DFT results

compound  space group  case  method  remark  result
Zr₃Si₃N₈  P-6, hexagonal  cell parameters taken from Ge₃Si₃N₈  DFT-PBEsol  -  orientationally averaged effective hole mass (harmonic average) 0.685 m₀
K₃Ca₂Cl₇  I4/mmm, tetragonal  -  DFT (LDA)  -  orientationally averaged effective hole mass (harmonic average) 2.012 m₀
MgGeNP  P3m1, trigonal  -  LAK  -  orientationally averaged effective hole mass (harmonic average) 0.397 m₀
Ge4SSe3  Pm  -  rev-vdW-DF2  -  orientationally averaged effective hole mass (harmonic average) 0.480 m₀
CdSnS₂  R3m, rhombohedral  uniaxial [1-100] strain of +0.75%  PBE+D3(BJ)  -  orientationally averaged effective hole mass (harmonic average) 0.438 m₀; strain energy Es 0.121 meV per atom; axial stress under uniaxial loading (tensile positive) 0.238 GPa
CdSnO₂  P4/nmm, tetragonal  pressure: 1 GPa  GLLB-SC  -  orientationally averaged effective hole mass (harmonic average) 0.745 m₀
NaCl-type lithium bromide  -  -  DFT-PBEsol  doubtful  orientationally averaged effective hole mass (harmonic average) 0.857 m₀
sodium niobate (NaNbO₃)  Pm-3m, cubic  -  vdW-DF-C09  doubtful  orientationally averaged effective hole mass (harmonic average) 1.562 m₀